HSE06 on r2SCAN geometries gives a Ga atom (neighbours O at 1.85, 1.89, 2.04 and 2.12 Å; H at 1.68 Å; nearest metal Zn at 2.92 Å; 1.68 Å from the defect) at an O vacancy holding one H (charge 0; as H on metal; the missing O was bonded to 1 Ga and 3 Zn; nearest metals Ga at 2.0 Å, Zn at 2.0 Å, Zn at 2.5 Å, Zn at 2.5 Å and Zn at 2.8 Å) in amorphous gallium zinc oxide with an atomic Ga:Zn ratio of 1:2 (remark: not checked against measurements; a learned potential made the glass; this method's Ga and In couplings were 30 to 70% too small in two measured radicals; the isotropic part lacks core polarization; this form is never the stable one in HSE06) an isotropic ⁶⁹Ga hyperfine coupling of 38.1 MHz, a principal ⁶⁹Ga hyperfine value (smallest in size) of 34.4 MHz, a principal ⁶⁹Ga hyperfine value (middle in size) of 34.9 MHz and a principal ⁶⁹Ga hyperfine value (largest in size) of 45.0 MHz.
r2SCAN+rVV10 predicts that a PbTiO₃(001) thin-film capacitor (polar tetragonal P4mm phase) with Ni-terminated NiAl(001) electrodes at zero bias (short circuit) (film of 16 cation layers, bottom termination TiO₂, top termination PbO, CsCl-structure NiAl electrodes matched to the film lattice, ideal abrupt interfaces, single-domain, P directed toward the bottom interface) (remark: not checked against measurements) has an out-of-plane strain in the film's middle (relative to the bulk at the same in-plane lattice) of -3.1 % and a mean out-of-plane polar cation-anion offset in the bulk of 0.41 Å.
DFT (PBEsol) predicts that halite-structure MgO with 2 Nb plus 6 Li on the Mg sublattice, 16 formula units per cell (lowest arrangement found, stress-free, space group Fmmm, pseudocubic axes a ≤ b ≤ c, single domain at 0 K and fixed strain) (remark: the same calculation in r2SCAN+rVV10 missed its lab check; r2SCAN+rVV10 misses the rise in permittivity seen in real (Be,Mg)O films) has a mean static permittivity of 15.8, a static permittivity along a of 14.7, a static permittivity along b of 16.3 and a static permittivity along c of 16.3.
PBEsol ΔSCF on r2SCAN geometries predicts that the (Cuᵢ–Sn_Hf) defect complex in monoclinic HfO₂ (charge -1, atom: Sn with 6 O at 2.09 to 2.68 Å and 1 Cu at 2.42 Å, part of the defect) (remark: such values missed their lab check, which had only other elements) has a core-level Sn 3d binding-energy shift (relative to Sn on Hf's site at charge 0) of -1.90 eV.
HSE06 hybrid DFT gives a vacant O site near the interface of the Al₂O₃/SiO₂ stack on the (001) face of Si (lower Si(001)/a-SiO₂ interface (interface 4), 2.6 Å into the a-SiO₂, site bonded to 2 Si) (remark: one site in one model) a net spin moment (charge state 0) of 0.00 μB and a shortest distance across the vacancy, Si-Si (charge state 0) of 2.35 Å.
PBE0-D3(BJ)/SMD//B3LYP-D4 gives hydrolytic Si–O bond cleavage in the gallium silicate cluster SiF₃-OGa(OH)₂(H₂O) with aqueous H₃O⁺ as the acid (associative pathway, 3 additional explicit waters, etchant concentration 1 mol/L) (remark: this method missed its lab check; the change with temperature is unreliable; the metal has fewer neighbors than in many solids, so may react far more easily than its film; the metal may hold too few waters; forms with a further bridge, which can be much lower, were left out) a log10 of the Eyring rate per bond in s⁻¹ (80 °C, 1 mol/L of etchant) of 6.5 and a log10 of the Eyring rate per bond in s⁻¹ (160 °C, 1 mol/L of etchant) of 5.9.
r2SCAN+rVV10 gives a single Sn adatom on clean InAs(110) (remark: this method missed its lab check on metal adatoms; one such structure, met by chance) an adsorption energy from the free atom, once it has entered or rearranged the surface of -2.930 eV.
RPBE//rev-vdW-DF2 gives iodine-assisted abstraction N₂H₄* + I* → NH₂NH* + HI* on Mo(321) precovered with 5.4 I per nm² (slab area 1.11 × 10⁻¹⁴ cm² per cell) (remark: not checked against measurements; the layer rearranges into a higher form than its reference, and a lower one may exist) a reaction energy (each species adsorbed separately) of 0.60 eV.
HSE06-D3(BJ)//r2SCAN+rVV10 with a CCSD(T) cluster correction gives the reaction O-H* + O-SiH3* → (O)2SiH2* + H2 (later ligand exchange; following O-H* + SiH3(NiPr2) → O-SiH3* + HNiPr2; the grafted Si is bonded to one O of the surface) on Si(100)-(2×1) fully terminated by H–Si–Si–OH dimers, all oriented the same way along the row (simulation box cross-sectional area: 1.18 nm2) (remark: not checked against measurements; may be largely strain) a reaction energy (to the separated products) of -0.61 eV, a reaction energy (to the adsorbed products, before desorption) of -0.66 eV and a desorption energy of the gaseous product of 0.05 eV.
r2SCAN ΔSCF on r2SCAN+rVV10 geometries predicts that an Al atom (in CH3AlClO3; bonded to C and Cl, and to 3 O of the surface) of the adsorbed product of the step O-AlMeCl* + O3 → O-AlCl(CH2-OOOH)* (earlier: AlMe2Cl monomer binds at O-H and loses Me as CH4) on α-Al₂O₃ (0001) (hydroxylated, bridging OH: 15.3 nm⁻²) (adsorbed at a surface density of 0.73 × 10¹⁴ per cm²) (remark: its lab check passed, but had no case like this; its calibration, in a metal, may not carry over; the product may have lower forms) has a core-level Al 2p3/2 binding energy (from the vacuum level of the adsorbate-free surface, calibrated to one measured line) of 78.02 eV.
r2SCAN meta-GGA gives Ag_Si in α-quartz SiO₂ (remark: the spin is unsure) a local moment on the Ag atom (charge +3, in its PAW sphere) of 0.00 μB.
rev-vdW-DF2 predicts that As in place of one Ta atom 0.6 Å below the N-terminated ε-TaN(10-11) surface (As relaxes off the site) (remark: this method missed its lab check on pure metals; metastable, as the impurity lies lower away from the site; reference state: metastable, as a structure with a displaced host atom lies lower) has a segregation energy (from the like site 3.7 Å deep, negative if this site is favored) of -4.15 eV.
r2SCAN meta-GGA predicts that an O atom (bonded to 2 In and 1 Ga at 1.95 to 2.04 Å) in amorphous In-Ga-Zn oxide (In:Ga:Zn = 2:3:1) (defect-free, quenched sample 4) (remark: such values missed their lab check; a learned potential made the glass) has a quadrupole coupling C_Q of ¹⁷O of 2.66 MHz and a field-gradient asymmetry η of 0.34.
HSE06 hybrid DFT predicts that the (F_O–Al_Sc) defect complex in cubic Sc₂O₃ (energetically preferred configuration in each charge state) (remark: not checked against measurements) has a lowest principal value of the elastic dipole (positive if it expands the crystal) (charge -1, Fermi level at the valence band top) of -6.4 eV, a middle principal value of the elastic dipole (positive if it expands the crystal) (charge -1, Fermi level at the valence band top) of -1.5 eV and a highest principal value of the elastic dipole (positive if it expands the crystal) (charge -1, Fermi level at the valence band top) of -0.6 eV.
RPBE//rev-vdW-DF2 predicts that the reaction HCOOH* → HCOO* + H* on Rh(111) precovered with 3.0 CH2CHCH2 per nm² (1.01 nm² cell) (remark: not checked against measurements) has a reaction energy (each species adsorbed separately) of -0.54 eV.
HSE06 on r2SCAN+rVV10 geometries gives Ce-doped t-Hf₀.₅Zr₀.₅O₂ (P42/nmc, 12.5% Ce on cation sites) (-2% biaxial strain relative to the polar phase's (111) plane, lowest-energy orientation for this phase, one Hf₁₄Zr₁₄Ce₄O₆₄ SQS cell) (remark: not checked against measurements; the tetragonal cell is distorted, and is tetragonal only on average) a highest filled level relative to the polar Pca21 film's (aligned at the anions) of -0.15 eV and a lowest empty level relative to the polar Pca21 film's (aligned at the anions) of -0.09 eV.